Computed values

* PtSr on amorphous HfO2: r2SCAN (remark: a learned potential made the glass) work function of the parted electrode 2.494 eV, unrelaxed work of separation 2.339 J/m²
* BAs(001) contacted by V3B2: r2SCAN interface energy 2.52 J/m²
* F-43m CdS(110) on Fddd Sc2Te3(001): r²SCAN+rVV10 with HSE06 band edges valence offset (film less substrate) -1.93 eV, conduction offset (film less substrate) -0.15 eV
* ZrO2(110) (P21/c) with a CaAl4O7(110) (C2/c) overlayer: r²SCAN+rVV10 work of separation 2.49 J/m², shortest distance across 1.72 Å, interface dipole -0.20 eV
* BN(0001) (P63/mmc) on top of Sr3GaN3(0001) (P63/m): r²SCAN+rVV10 with HSE06 band edges valence offset (film less substrate) -2.99 eV, conduction offset (film less substrate) 1.11 eV
* α-FeSi2 on Si(111), with segregated P: r2SCAN interface energy 1.27 J/m²
* Pt2Si(100) (I4/mmm)/Nb2O5(001) (C2/c): r²SCAN+rVV10 with HSE06 band edges (remark: this method failed a lab check: a barrier's change between two metals on one substrate) electron barrier 0.32 eV, hole barrier 3.79 eV
* Os(0001) on top of CdF2(110): r²SCAN+rVV10 spacing 2.15 Å
* TiRh3 on GaN(000-1): r²SCAN with HSE06 band edges (remark: this method failed its lab check) electron barrier 0.50 eV, hole barrier 2.65 eV
* largely disordered La3Cr–HfO2 interface, with 7 interfacial O atoms per nm²: r2SCAN (remark: a learned potential made the glass) work function of the parted electrode 2.779 eV
* AlGaAs2(001) (P-4m2) [zincblende (100)] on top of Sr2Si(001) (Pnma): r²SCAN+rVV10 with HSE06 band edges valence offset (film less substrate) -0.51 eV, conduction offset (film less substrate) 0.45 eV
* BaTe3(001) (P-421m) with an AlInN2(100) (Pmc21) [wurtzite (11-20)] overlayer: r²SCAN+rVV10 work of separation 0.89 J/m², shortest distance across 2.12 Å, interface dipole -0.66 eV
* AlAs0.8125Sb0.1875/Ge on Ge(110): HSE06 + spin-orbit coupling (remark: this method failed a lab check: barrier for electrons) electron barrier from the first layer into the second 0.145 eV
* P63/mmc MoS2(0001) on I-42d CuPN2(110): r²SCAN+rVV10 with HSE06 band edges valence offset (film less substrate) 0.29 eV, conduction offset (film less substrate) -1.55 eV
* ZnSiAs2(101) (I-42d) with a CdS(110) (F-43m) overlayer: r²SCAN+rVV10 work of separation 0.88 J/m², shortest distance across 2.24 Å, interface dipole 0.20 eV
* C2/c Y2SiO5(20-1) on Fm-3m CoSi2(111): r²SCAN+rVV10 (remark: this method missed its lab check) electronic permittivity of the film along the normal 3.34
* Mg2Ge(111) (Fm-3m) on top of InGa3N4(010) (Cm) [wurtzite (11-20)]: r²SCAN+rVV10 with HSE06 band edges valence offset (film less substrate) 1.79 eV, conduction offset (film less substrate) 0.02 eV
* P-6m2 TaN(10-10) on I-42d CuInTe2(001): r²SCAN+rVV10 with HSE06 band edges (remark: this method failed a lab check: a barrier's change between two metals on one substrate) electron barrier 0.73 eV, hole barrier 0.10 eV
* PdCoO2(0001) (R-3m)/La2Pd2O5(110) (P42/m): r²SCAN+rVV10 with HSE06 band edges (remark: this method failed a lab check: a barrier's change between two metals on one substrate) electron barrier 1.04 eV, hole barrier 1.82 eV
* TiN(001) on RuO2(110) (rutile structure): r²SCAN+rVV10 (remark: this method failed its lab check) work of separation 2.50 J/m², work of adhesion (at most twice the metal's surface energy) 2.50 J/m², contact angle 66 degrees
* Si(100) contacted by La5Si3, with interfacial H: r²SCAN with HSE06 band edges (remark: this method failed its lab check) electron barrier 0.21 eV, hole barrier 0.91 eV
* Zr2Si on Si(110), with segregated Pd: r2SCAN interface energy 0.30 J/m²
* 4H-SiC(000-1) contacted by Nb2Se3: r²SCAN with HSE06 band edges (remark: this method failed its lab check) electron barrier 1.73 eV, hole barrier 1.41 eV
* Al0.25Ga0.75As/GaAs(001) heterostructure with an interfacial As atom replaced by S, 1.56×10¹⁴ cm⁻²: HSE06 segregation energy (from the interior of GaAs) -0.08 eV, segregation energy (from the interior of Al0.25Ga0.75As) 0.00 eV, partition energy (inside Al0.25Ga0.75As less inside GaAs) -0.08 eV